Simulation summary

1. CaRhFeAsP [Imm2]: MS2 DOS near E_F (about ±0.2 eV) 0.400 states/eV per atom
2. Pd6Cu2B [Fm-3m]: DFT-LDA DOS near E_F (about ±0.2 eV) 0.564 states/eV per atom
3. Mn2Ni4PtPd [Pmmm]: r2SCAN meta-GGA DOS near E_F (about ±0.2 eV) 0.532 states/eV per atom, electron spin polarization in an energy window around E_F -27.84 %, largest local magnetic moment (spin contribution) 3.845 μB
4. NbCo2Al [P4/mmm]: r2SCAN meta-GGA DOS near E_F (about ±0.2 eV) 0.670 states/eV per atom, Fermi velocity averaged over the Fermi surface 4.189 10⁵ m/s, isotropic shear modulus μ (Hill approximation) 102.2 GPa, Young's modulus (Voigt–Reuss–Hill average) 263.9 GPa, elastic stiffness c11 335.3 GPa, elastic stiffness c12 139.1 GPa
5. Mn2Fe3Ni2 [I4mm]: r2SCAN meta-GGA (remark: doubtful: the average over energy may be far from the value at the Fermi level itself, and can even change the other way) DOS near E_F (about ±0.2 eV) 0.847 states/eV per atom
6. Cd2PtSn [Cmc21], uniaxially strained by +1% along [001]: MVS DOS near E_F (about ±0.2 eV) 0.322 states/eV per atom
7. HfWV2Si4 [Pmm2]: DFT-LDA DOS near E_F (about ±0.2 eV) 0.670 states/eV per atom
8. VB3 [R-3m], uniaxially strained by -1.6% along [1-100]: r2SCAN meta-GGA DOS near E_F (about ±0.2 eV) 0.146 states/eV per atom, strain-induced change in total energy 3.555 meV atom⁻¹, uniaxial normal stress (compression negative) -9.228 GPa
9. ordered Hf0.2Ti0.8N [Immm], uniaxially strained by +0.5% along [010]: r2SCAN meta-GGA DOS near E_F (about ±0.2 eV) 0.402 states/eV per atom, strain-induced change in total energy 0.439 meV atom⁻¹, uniaxial normal stress (compression negative) 2.731 GPa
10. HfNb2P [Cmcm], +1.5% biaxial strain parallel to (001): DFT (PBEsol) DOS near E_F (about ±0.2 eV) 0.436 states/eV per atom, strain-induced change in total energy 6.781 meV atom⁻¹, average in-plane normal stress (+ tensile, − compressive) 4.505 GPa
11. Pd4CuIn5 [P3m1], lattice parameters set to Ag4CuIn5 values: r2SCAN meta-GGA (remark: doubtful: a control may not isolate what it is meant to, or may not be quite as described) DOS near E_F (about ±0.2 eV) 0.445 states/eV per atom
12. Y3Si2C2 [I4/mmm], on the lattice of U3Si2C2: HSE06 hybrid DFT (remark: doubtful: it relaxed to a cell whose proportions differ from the given one's by over 8%) DOS near E_F (about ±0.2 eV) 0.489 states/eV per atom